First-principles data

We ran HSE06 ΔSCF on r²SCAN+rVV10 geometries on a C atom (in C2H5Zn; bonded to 3 H and C) of the adsorbed product of the step O-H* + ZnEt2 → O-ZnEt* + C2H6 on Si0.5Ge0.5(100), with OH on each dimer's Si and H on its Ge, on alternate sides of the row (coverage 0.82 per nm²) (remark: its lab check passed, but had no case like this; one random arrangement of the alloy; the product may have lower forms) and found that its binding energy E_b of the carbon 1s level with respect to the vacuum level of the surface without adsorbates (calibrated to one measured line) is 289.73 eV.
We ran r²SCAN ΔSCF on r²SCAN+rVV10 geometries on a C atom (bonded to 3 H and F) of intact adsorbed CH3F on bare alpha-Al₂O₃ (0001) (adsorption density 0.73 nm⁻²) (remark: not checked against measurements) and found that its initial-state effect on the C 1s BE shift relative to the C atom bonded to 3 H and F in CH₃F vapor is 1.23 eV.
When V_OH defect (one H inside an O vacancy) in a-In-Ga-Sn-O with In:Ga:Sn = 4:1:1 is calculated with HISS (remark: a learned potential made the glass; not checked against measurements; in r2SCAN it would probably ionise first at some sites), the site-to-site standard deviation of the minimum single-hop barrier from metal-bound H to a hydroxyl, q = +1 is 0.31 eV and the site-to-site variation (standard deviation) of the lowest single-step migration energy, H moving among metals at charge +1 is 0.58 eV.
When H₃PO₄-assisted hydrolysis of the Si–N bond of SiH-NH at a corner of the Si₄(NH)₆ cage (silicon nitride cluster model, other corners H-terminated) in aqueous solution (1 M etchant, 3 more waters treated explicitly, associative channel) is calculated with ωB97M-V/SMD//B3LYP-D4 (remark: this method missed its lab check; the change with temperature is unreliable; rough, as its top isn't a saddle; ωB97M-V's Si-N barriers are far below those from measured etch rates), the ΔG‡(80 °C, largest rise from reactants or any earlier minimum) is 19.1 kJ/mol.
We ran r²SCAN+rVV10 on HCOOH adsorption on fluorinated bixbyite In₂O₃(111), bridging F coverage 3.4 nm⁻² (coverage 0.56 per nm², reacted: split into CHO2 (on In) and H (on O), 1 O-H bond opened) (remark: not checked against measurements; other products may be lower) and found that its E_ads for reactive adsorption from the gas phase (negative if exothermic) is -1.96 eV.
We ran LAK ΔSCF on r²SCAN geometries on an O atom (neighbours Ga at 1.83 Å (which has 4 O), Ga at 1.89 Å (4 O), In at 2.16 Å (4 O)) in amorphous In-Ga oxide (In:Ga = 1:2) (defect-free, quenched sample 4) (remark: not checked against measurements; a learned potential made the glass) and found that its O 1s core-level binding energy shift relative to the O average in the defect-free film is 0.76 eV.
When an F atom (bonded to C, and to Ru of the surface) of intact adsorbed CF2 on Ru(0001), with a quarter layer of O in hcp hollows (2×2) (coverage 0.99 per nm²) is calculated with RPBE ΔSCF on r²SCAN+rVV10 geometries (remark: not checked against measurements; at best metastable, as a reacted form is lower), the F 1s binding energy shift relative to F bonded to C in gas-phase CF₂ (work function of the adsorbate-free surface added) is -4.94 eV.
We ran PBEsol ΔSCF on r²SCAN+rVV10 geometries on a surface Zr atom (bonded to 6 O, and to C of the adsorbate; 1.4 Å below the adsorbate-free surface's top heavy atom) beside intact adsorbed GaMe3 on ZrO₂(1̄11) (monoclinic, clean surface) (adsorption density 0.75 nm⁻²) (remark: its lab check passed, but had no case like this; its calibration, in a metal, may not carry over; less sure for a transition metal in a compound) and found that its binding energy E_b of the zirconium 3d5/2 level with respect to the vacuum level of the surface without adsorbates (calibrated to one measured line) is 186.58 eV.
When cubic ruthenium monosilicide (RuSi) [Pm3̄m, #221] ([001] shear on (110) at fixed hydrostatic p = 4 GPa, other σ_ij relaxed, σ and ε taken with respect to the unsheared state at p) is calculated with GGA-PBEsol (remark: past the first instability in r2SCAN), the shear stress (true) at 35% applied shear strain is 18.4 GPa and the shear stress (true) at 38.5% applied shear strain is 18.2 GPa.
When a substitutional Co impurity at the Hf site in zircon-type hafnium silicate (charge -3, spin 1, about C2v symmetry, nucleus: O with 1 Si at 1.60 Å, 1 Hf at 2.00 Å and 1 Co at 2.25 Å, 2.25 Å from the atom with the most spin, mean of 2 alike) is calculated with HSE06, the N_p↑ − N_p↓ in the atom's PAW sphere is 0.009 electrons.
When the reaction O-H* + Sn(NMe2)4 → O-Sn(NMe2)3* + HNMe2 (first ligand exchange) on hydroxylated anatase TiO₂(001) surface with a terminal OH density of 4.7 nm⁻² (periodic surface cell, 1.28 nm²) is calculated with ωB97M-V//r²SCAN+rVV10 (remark: r2SCAN+rVV10 missed its lab check on barriers; a barrierless path may exist; a higher saddle may lie on the way; other bonds change too; the saddle covers only a later part of the step), the overall activation energy, largest rise from any state to a later one, with desorption included is 0.47 eV.
When the W-O pair (W on Mo's site and interstitial O) in Mo [Im-3m] (108-site supercell, 3.54 Å apart, sharing 2 host neighbours, O beside 6 Mo) is calculated with RPBE on rescaled r²SCAN geometries (remark: not checked against measurements), the binding energy (positive for attraction) is -0.017 eV.